Computed values

Crystal, Symmetry, System, Method, Remark, E_surf [J m-2]
Al2GaP3, "C222_1, no. 20", "(110)-oriented surface, 5.2 Å film", mBEEF, doubtful: it includes the strain energy of another functional's geometry, 1.07
Ag2MgBa3, "P4/mmm, no. 123", "(110)-oriented surface, 5.7 Å film", DFT-PBEsol, -, 0.40
AlHfC2, "P4/mmm, no. 123", "(110)-oriented surface, 13.5 Å film", DFT (LDA), doubtful: it includes the strain energy of another functional's geometry, 1.57
HfPtPdCu, I-4m2, "(100) surface, 9.9 Å film", SOGGA, doubtful: it includes the strain energy of another functional's geometry, 2.49
CuLaCaTe3, "P2_1/m, no. 11", "(010)-oriented surface, 4.3 Å film", DFT-PBEsol, -, 0.45
CuNi5, "P4/mmm, no. 123", "(101)-oriented surface, 9.6 Å film", hybrid DFT (HSE06), doubtful: it includes the strain energy of another functional's geometry, 1.18
Al5S8, F-43m, "(001) surface, 14.7 Å film", optB88-vdW, doubtful: it includes the strain energy of another functional's geometry, 0.40
Pt5Ge, C2/m, "(110) surface, 13.4 Å film", HSEsol, doubtful: it includes the strain energy of another functional's geometry, 1.83
AlNiHf4, "P4/mcc, no. 124", "(101)-oriented surface, 4.1 Å film", DFT (r2SCAN), -, 1.95
SnPd2Y, "P6_3/mmc, no. 194", "(10-10)-oriented surface, 7.8 Å film", hybrid DFT (HSE06), doubtful: it includes the strain energy of another functional's geometry, 1.50
SnAu2SrS4, "I222, no. 23", "(100)-oriented surface, 12.9 Å film", DFT (r2SCAN), -, 0.40
MnBiO4, Cmmm, "(010) surface, 10.1 Å film", DFT-PBEsol, -, 0.55
NbIrCuAl, F-43m, "(110) surface, 8.7 Å film", WC, doubtful: it includes the strain energy of another functional's geometry, 2.13
Al2CuAg2, "R-3m, no. 166", "(10-11)-oriented surface, 4.9 Å film", EAM (force field), -, 1.18
V2Nb2C3, "C2/m, no. 12", "(001)-oriented surface, 10.0 Å film", PET-OMat-S (machine-learned potential), -, 1.94
AlAgZr, "P-62m, no. 189", "(10-10)-oriented surface, 17.6 Å film", optPBE-vdW, doubtful: it includes the strain energy of another functional's geometry, 1.76
PdTa3, "Cmmm, no. 65", "(100)-oriented surface, 3.4 Å film", r2SCAN+SOC, -, 2.73
W3Ta4Ti4, "C2/m, no. 12", "(100)-oriented surface, 14.4 Å film", DFT (LDA), doubtful: it includes the strain energy of another functional's geometry, 2.46
GaCu2Ni3, "P-3m1, no. 164", "(11-20)-oriented surface, 7.9 Å film", DFT (LDA), doubtful: it includes the strain energy of another functional's geometry, 2.11
Ru5Pt4, I4/mmm, "(001) surface, 3.8 Å film", DFT (r2SCAN), -, 2.63
AuCu2Sn3, R-3, "(11-20) surface, 7.3 Å film", hybrid DFT (HSE06), doubtful: it includes the strain energy of another functional's geometry, 0.79
TaCrAlC, P63mc, "(10-10) surface, 7.7 Å film", AM05, doubtful: it includes the strain energy of another functional's geometry, 3.33
AlAu2, "Pnma, no. 62", "(001)-oriented surface, 13.3 Å film", DFT-PBEsol, -, 1.36
MoK2O2S2, "C2/c, no. 15", "(001)-oriented surface, 8.2 Å film", hybrid DFT (HSE06), -, 0.12
Hf4Zr2CN5, C2/m, "(010) surface, 4.8 Å film", PET-OMat-S (machine-learned potential), -, 2.61
Zr2BN, "Cmcm, no. 63", "(100)-oriented surface, 8.3 Å film", DFT (r2SCAN), -, 2.72
rutile VO2, "P4_2/mnm, no. 136", "(101)-oriented surface, 7.2 Å film", WC, doubtful: it includes the strain energy of another functional's geometry, 1.18
BaSrPtSi, R3m, "(11-20) surface, 8.5 Å film", DFT-PBEsol, -, 0.68
AlCr2C, "R3m, no. 160", "(11-20)-oriented surface, 4.2 Å film", DFT (r2SCAN), doubtful, 2.45
β-GaAgO2, -, "(010)-oriented surface, 10.6 Å film", DFT (r2SCAN), -, 1.20
Co3Fe, "P-3m1, no. 164", "(10-10)-oriented surface, 8.5 Å film", DFT-PBEsol, doubtful, 2.85
Zn8PdCa3, "C2/m, no. 12", "(100)-oriented surface, 8.7 Å film", hybrid DFT (HSE06), doubtful: it includes the strain energy of another functional's geometry, 0.80